Simulation summary

## AgSnSb (space group P3m1)
PBEsol+SOC results
calculated VBM–CBM gap: 0.00 eV

## YGe3 (space group Cmcm), at 2 GPa
HSE06 hybrid DFT results
calculated VBM–CBM gap: 0.00 eV

## CSe2 (space group P42/mnm, no. 136)
HSE06+D3 results
calculated VBM–CBM gap: 3.28 eV

## cesium iridium fluoride (Cs2IrF6) (space group Fm-3m, no. 225)
DFT (PBEsol) results
calculated VBM–CBM gap: 0.00 eV

## V2PdCu (space group P4/mmm)
HSEsol results
calculated VBM–CBM gap: 0.00 eV

## silver indium bismuth iodide (Ag2InBiI6) (space group R3, no. 146), in the K2InBiI6 lattice
HSE06 hybrid DFT results
calculated VBM–CBM gap: 2.62 eV

## uranium iridium antimonide (UIrSb) (space group F-43m, no. 216)
r2SCAN meta-GGA results
calculated VBM–CBM gap: 0.00 eV

## intermetallic Nb6MnTl (space group Pm-3, no. 200)
HSE06 hybrid DFT results
calculated VBM–CBM gap: 0.00 eV

## gold vanadium sulfide (AuVS2) (space group R-3m, no. 166), P = 10 GPa
r2SCAN meta-GGA results
calculated VBM–CBM gap: 0.00 eV

## manganese cobalt boride (MnCo2B4) (space group Immm, no. 71)
HSE06 hybrid DFT results
calculated VBM–CBM gap: 0.00 eV

## Zr2TiS2Se4 (space group P3m1)
HSE06+D3(BJ) results
calculated VBM–CBM gap: 0.54 eV

## KSiO2H (space group Cmcm)
HSE06 hybrid DFT results
remark: doubtful: it relaxed to a cell whose proportions differ from the given one's by over 8%
calculated VBM–CBM gap: 6.17 eV

## AuS2Cl (space group C2221)
rev-vdW-DF2 results
calculated VBM–CBM gap: 1.01 eV

## lead molybdenum oxide (Pb3MoO6) (space group C2/m, no. 12)
HSE12s results
calculated VBM–CBM gap: 2.07 eV

## SiO2 (space group P21, no. 4)
DD-RSH-CAM results
calculated VBM–CBM gap: 10.81 eV
expt.: SiO2 (amorphous, fused silica): band gap = 9.0 eV (298 K)

## Ti5Co2 (space group C2/c), -1% uniaxial strain along [010]
HSE12s results
calculated VBM–CBM gap: 0.00 eV